At the DFT-r2SCAN level, MnScN2 (manganese scandium nitride) in C2/m shows a mean Bader basin volume V_Bader of Mn of 8.4 Å3, a mean Bader basin volume V_Bader of Sc of 8.3 Å3 and a mean Bader basin volume V_Bader of N of 12.3 Å3.

At the DFT-r2SCAN level, La3Au3Si2 (lanthanum gold silicide) in Cmcm shows a mean Bader basin volume V_Bader of La of 22.9 Å3, a mean Bader basin volume V_Bader of Au of 28.5 Å3 and a mean Bader basin volume V_Bader of Si of 22.0 Å3.